1. Pb$_{4}$SSe$_{2}$Te (R3m): GGA-PBEsol (remark: doubtful) m$_{h}$* (harmonic average over directions) 0.104 m_e
2. CdMg3SeTe3 (P3m1): GLLB-SC m$_{h}$* (harmonic average over directions) 0.420 m_e
3. Cd$_{5}$ZnS$_{3}$Se$_{3}$ (R3): r²SCAN m$_{h}$* (harmonic average over directions) 0.343 m_e
4. barium zirconium trisulfide (BaZrS$_{3}$) (R$\bar{3}$c): r²SCAN (remark: doubtful) m$_{h}$* (harmonic average over directions) 0.381 m_e
5. FrRbAg$_{2}$TeSe (C2/m): r²SCAN m$_{h}$* (harmonic average over directions) 0.179 m_e, highest Gamma-point phonon wavenumber of the calculated cell 157.5 1/cm, FrRbAg$_{2}$Te$_{2}$–FrRbAg$_{2}$Se$_{2}$ mixing energy (P$\bar{3}$m1 endmembers as reference) 5.972 meV atom⁻¹
6. Sc$_{4}$Au$_{4}$SnGe$_{3}$ (P$\bar{4}$3m): r²SCAN m$_{h}$* (harmonic average over directions) 0.242 m_e, highest Gamma-point phonon wavenumber of the calculated cell 254.8 1/cm, ScAuSn–ScAuGe mixing energy (F$\bar{4}$3m endmembers as reference) 11.73 meV atom⁻¹
7. In$_{2}$SSe$_{2}$ (I4$_{1}$md): r²SCAN m$_{h}$* (harmonic average over directions) 0.523 m_e
8. NaCd2GaSe4 (I-42m): rev-vdW-DF2 m$_{h}$* (harmonic average over directions) 0.283 m_e
9. YGaAl$_{2}$N$_{4}$ (Cm): vdW-DF-C09 m$_{h}$* (harmonic average over directions) 1.696 m_e
10. YScIn$_{2}$N$_{4}$ (P4mm): GGA-PBEsol (remark: doubtful) m$_{h}$* (harmonic average over directions) 0.761 m_e
11. MgPbP2 (I-42d): GAM m$_{h}$* (harmonic average over directions) 0.245 m_e, G$_{Hill}$ 26.97 GPa, VRH Young's modulus 68.10 GPa, C$_{11}$ 70.68 GPa, C$_{12}$ 35.99 GPa
12. Cs$_{4}$K$_{3}$RbTe$_{4}$ (P$\bar{4}$3m): GGA-PBEsol (remark: doubtful) m$_{h}$* (harmonic average over directions) 1.974 m_e
13. BaSrTa$_{2}$N$_{2}$O$_{4}$ (I4mm): r²SCAN m$_{h}$* (harmonic average over directions) 0.535 m_e, highest Gamma-point phonon wavenumber of the calculated cell 938.0 1/cm
14. Cd$_{2}$ZnSeTe$_{2}$ (Cmc2$_{1}$): r²SCAN m$_{h}$* (harmonic average over directions) 0.265 m_e
15. TlMgBiBr$_{6}$ (P312): r²SCAN m$_{h}$* (harmonic average over directions) 1.844 m_e
16. monoclinic KRb2InF4 (No. 6): r²SCAN m$_{h}$* (harmonic average over directions) 1.477 m_e